With AFQMC, we obtain for zinc-blende SiGe in F-43m a bulk elastic modulus of 93 GPa.
With r2SCAN, we obtain for V6Mo3Mn2Cr in Cmmm a bulk elastic modulus of 240 GPa.
Calculations on Cr3Co6InGa2 in Immm with SevenNet-0 (machine-learned potential) yield a bulk elastic modulus of 184 GPa.
Calculations on LiCa2NS in P4/mmm with PET-OMat-S (machine-learned potential) yield a bulk elastic modulus of 63 GPa.